Computed values

When Cr7RuN16 [P-6m2] is calculated with r²SCAN, the calculated density is 5.86 g/cm^3, the formation energy with respect to competing phases is 295 meV/atom, the cohesive energy Ec is 4.69 eV atom⁻¹ and the electronic DOS g(EF) is 0.28 per eV per atom.

When Cs2In7Sb [P-4m2] is calculated with r2SCAN+rVV10, the Wulff shape elongation is 1.1, the flatness of the equilibrium crystal habit is 1, the fraction of the Wulff shape covered by the predominant {hkl} family is 42 %, the average surface energy of the equilibrium crystal shape is 0.51 J/m2, the E_f of a 5 nm nanoparticle is -0.128 eV atom⁻¹ and the sphericity Ψ of the equilibrium particle shape is 0.96.

We ran optB86b-vdW on chalcopyrite BeSnAs2 [I-42d] and found that its calculated density is 5.17 g/cm^3 and its formation energy with respect to competing phases is -51 meV/atom.

We ran the study of doping limits (r2SCAN+rVV10, against HSE06's band edges) on AlS [P63/mmc] and found that its EC − EF at the n-type doping limit is -1.05 eV.

When NdNi2Si [Cmcm] is calculated with r²SCAN, the shear elastic modulus is 42 GPa and the modulus of elasticity in tension is 113 GPa.

When ditungsten boride [I4/mcm] is calculated with RPBE (remark: on (001)), the Cdl (RPBE) is 17.2 μF/cm² and the potential of zero charge (RPBE) is 0.06 V.

We ran r2SCAN, against HSE06's band edges on a Na interstitial defect in BaZrTe3 [Pnma] and found that its donor depth below Ec is 0.05 eV and its ionization energy of the deepest defect level, measured from the nearer band edge is 0.05 eV.

When Au2TiAl [Fm-3m] is calculated with r²SCAN, the shear elastic modulus is 26 GPa and the modulus of elasticity in tension is 73 GPa.

When AgInSnSe4 [I-4] is calculated with HSE06+D3, the average volume per atom is 26.7 Å³ per atom.

When ordered Mg0.75Zn0.25Se [P-43m] is calculated with r2SCAN+rVV10, the calculated density is 3.75 g/cm^3, the formation energy with respect to competing phases is 31 meV/atom and the cohesive energy Ec is 3.52 eV atom⁻¹.

When BaMg6Zn2 [P4/mmm] is calculated with r²SCAN, the bulk modulus B is 37 GPa.

We ran r2SCAN+U on FeIn11Mo12O48 [Cmmm] and found that its bulk modulus B is 209 GPa.

When tetragonal calcium tungstate is calculated with r²SCAN, the self-trapped electron level depth is 1.87 eV and the electron self-trapping energy is 0.82 eV.

We ran r²SCAN on Sc5As2 [C2/c] and found that its Wulff shape elongation is 1.07, its flatness of the equilibrium crystal habit is 1.03, its fraction of the Wulff shape covered by the predominant {hkl} family is 20 %, its average surface energy of the equilibrium crystal shape is 1.16 J/m2, its E_f of a 5 nm nanoparticle is -0.718 eV atom⁻¹ and its sphericity Ψ of the equilibrium particle shape is 0.96.

When WTe7S8O32 [P1] is calculated with r²SCAN, the formation enthalpy is -1.10 eV atom⁻¹.

We ran r²SCAN on InGeO3 [P-31m] and found that its hydrogenic acceptor level depth EA − EV is 254.3 meV, its effective Bohr radius of a hydrogenic acceptor is 3.4 Å, its ionisation energy of a hydrogen-like donor is 56.2 meV, its donor Bohr radius is 14.7 Å and its static dielectric constant for point-charge screening is 8.7.

When the (10-12) surface of Mo2Ni3Si [P63/mmc] is calculated with r²SCAN, the surface energy per unit area is 2.97 J/m2.

We ran r2SCAN with independent particles and G0W0's gap on Li3LaP2 [P-3m1] (gap: G0W0, wavelength: 589, thickness: 500) and found that its spread of the absorption onset energy E_onset between polarisations is 0.02 eV, its optical absorption coefficient α at 589 nm is 18.31 per μm, its theoretical maximum solar cell efficiency for a film 500 nm thick is 18.3 % and its high-frequency dielectric constant ε∞ in the independent-particle approximation is 9.69.

When BaNiF4 [Cmc21] is calculated with HSE06, the theoretical E_gap is 6.23 eV.

We ran r²SCAN on Zn3(AsO4)(BO3) [Pna21] and found that its ε_elec from r2SCAN is 3.40.

We ran r²SCAN on HfNb2B4(110) surface [Immm] and found that its surface energy per unit area is 3.17 J/m2.

We ran r²SCAN on MgCdSn2As4 [I-4] and found that its bulk modulus B is 54 GPa.

When Bi3SbSe6(10-1) surface [P2_1/m] is calculated with r2SCAN+rVV10, the surface energy per unit area is 0.32 J/m2.

We ran HSEsol on In3AsSe3 [Cm] and found that its net magnetic moment μ is 0.00 μB/atom.